| crystal | symmetry | system | functional | remark | result |
|---|---|---|---|---|---|
| C2SiW | P3m1 | -1% equibiaxial strain in (0001) | DFT (PBEsol) | - | density of states N(E) averaged over approximately EF ± 0.2 eV 0.405 states/eV per atom |
| Al2In2N3Sb | P3m1 | 2 GPa | rev-vdW-DF2 | - | density of states N(E) averaged over approximately EF ± 0.2 eV 0.155 states/eV per atom |
| GeGaSbTe4 | I-4m2 | - | DFT (PBE) | doubtful | density of states N(E) averaged over approximately EF ± 0.2 eV 0.370 states/eV per atom |
| BiLi2NbSe6 | P4/m | - | DFT (PBE) | - | density of states N(E) averaged over approximately EF ± 0.2 eV 0.312 states/eV per atom |
| AuPdSn8 | C222 | -1% equibiaxial strain in (001) | DFT (PBEsol) | doubtful: the k-mesh, or the interpolation on it, may be too coarse | density of states N(E) averaged over approximately EF ± 0.2 eV 0.370 states/eV per atom |
| TiCuAl2 | Imm2 | - | DFT (PBEsol) | - | density of states N(E) averaged over approximately EF ± 0.2 eV 0.851 states/eV per atom; ⟨vF⟩ 3.389 10⁵ m/s |
| tin | Cmmm | - | PW91 | - | density of states N(E) averaged over approximately EF ± 0.2 eV 0.540 states/eV per atom; ⟨vF⟩ 13.69 10⁵ m/s |
| FeNi4Pd2Pt | P4mm | ε_[001] = +1.5%, uniaxial | DFT (PBE) | - | density of states N(E) averaged over approximately EF ± 0.2 eV 1.256 states/eV per atom; spin polarization near the Fermi level -60.10 %; maximum local spin moment 3.031 Bohr magnetons; elastic strain energy 1.066 meV/atom; stress along the uniaxial loading direction (positive for tension) 1.829 GPa |
| AuBBrN | P3m1 | - | vdW-DF-cx | doubtful | density of states N(E) averaged over approximately EF ± 0.2 eV 0.181 states/eV per atom |
| ε-FeSi-type nickel monosilicide | - | - | r2SCAN meta-GGA | - | density of states N(E) averaged over approximately EF ± 0.2 eV 0.306 states/eV per atom |
| CHfSiTi | R3m | - | r2SCAN meta-GGA | - | density of states N(E) averaged over approximately EF ± 0.2 eV 0.387 states/eV per atom; ⟨vF⟩ 5.058 10⁵ m/s |
| hcp copper | - | +0.75% equibiaxial strain in (10-10) | LAK | - | density of states N(E) averaged over approximately EF ± 0.2 eV 0.307 states/eV per atom; ⟨vF⟩ 10.19 10⁵ m/s |
| zirconium diantimonide | Fddd | -0.75% equibiaxial strain in (100) | DFT (PBE) | - | density of states N(E) averaged over approximately EF ± 0.2 eV 0.655 states/eV per atom; average in-plane normal stress (+ tensile, − compressive) -1.283 GPa |
| NbTe2 | - | sheet, on the lattice of VTe2 | DFT-LDA | doubtful | density of states N(E) averaged over approximately EF ± 0.2 eV 0.818 states/eV per atom |
| Ru3Si2Y | P6/mmm | (0001) biaxial strain, ε∥ = -3%, ε⊥ = 0 | DFT (PBEsol) | doubtful: the k-mesh, or the interpolation on it, may be too coarse | density of states N(E) averaged over approximately EF ± 0.2 eV 0.878 states/eV per atom |
| NiAs-type CuSn | P6_3/mmc | ε_[0001] = -4.5%, uniaxial | DFT-LDA | - | density of states N(E) averaged over approximately EF ± 0.2 eV 0.297 states/eV per atom; ⟨vF⟩ 12.25 10⁵ m/s; stress along the uniaxial loading direction (positive for tension) -9.313 GPa |
| rock-salt HfC | Fm-3m | +0.5% biaxial strain in the (001) plane | PW91 | - | density of states N(E) averaged over approximately EF ± 0.2 eV 0.141 states/eV per atom; elastic strain energy 1.109 meV/atom; average in-plane normal stress (+ tensile, − compressive) 2.762 GPa |
| silicon carbide | R-3m | - | GFN1-xTB (tight binding) | - | density of states N(E) averaged over approximately EF ± 0.2 eV 0.228 states/eV per atom |
| Mn6InGaC2 | Fm-3m | spins ferromagnetic | r2SCAN meta-GGA | - | density of states N(E) averaged over approximately EF ± 0.2 eV 0.429 states/eV per atom; spin polarization near the Fermi level -43.09 %; maximum local spin moment 3.324 Bohr magnetons |
| CNZr2 | P4/mmm | - | DFT (PBE) | - | density of states N(E) averaged over approximately EF ± 0.2 eV 0.255 states/eV per atom; ⟨vF⟩ 7.973 10⁵ m/s |
| ordered RuGe0.5Si0.5 | P4/mmm | -1% equibiaxial strain in (110) | DFT (PBEsol) | - | density of states N(E) averaged over approximately EF ± 0.2 eV 0.160 states/eV per atom; elastic strain energy 3.357 meV/atom; average in-plane normal stress (+ tensile, − compressive) -4.177 GPa |
| Au2CaSi2 | I4/mmm | - | MS2 | - | density of states N(E) averaged over approximately EF ± 0.2 eV 0.272 states/eV per atom |
| TaWSSe3 | P3m1 | - | DFT (PBE) | - | density of states N(E) averaged over approximately EF ± 0.2 eV 0.434 states/eV per atom |
| AlC2CdTi4 | P-6m2 | +1.6% equibiaxial strain in (10-10) | DFT (PBE) | - | density of states N(E) averaged over approximately EF ± 0.2 eV 0.518 states/eV per atom |